Simulation summary

PBE0+SOC predicts that CdIn2S4 [I-42m] (+3% shear strain between [001] and [100]) has a calculated E_g of 2.99 eV. Measurements on unstrained CdIn2S4 (Fd-3m) find a band gap of 2.28 eV (300 K, indirect, absorption).
DFT-PBEsol predicts that PbSn2S3 [P-3m1] has a bulk modulus B_0 of 61 GPa.
DFT-PBEsol predicts that ordered Rb0.8K0.2H [R-3m] (remark: doubtful) has an electron band mass of 0.47 m0.
DFT-PBEsol gives Bi2Au3La3SbH3 [R3] a volume per atom of 20.9 Å³/atom.
PBEsol+SOC gives NbWS2Se2 [P3m1] a DOS near E_F (about ±0.2 eV) of 0.480 states/eV per atom.
HSE06+BSE predicts that BiZn2SbO6 [R-3] has a 589 nm refractive index with excitonic contributions included of 2.337.
DFT-PBEsol predicts that GaBP2 [P3m1] has a bulk modulus B_0 of 110 GPa.
DFT-PBEsol predicts that Ga2AgCuZr8 [P422] has a longitudinal wave velocity of the polycrystalline aggregate of 4.695 km s⁻¹, a polycrystalline transverse sound velocity of 2.166 km s⁻¹ and a Debye temperature derived from elastic moduli of 269.7 K.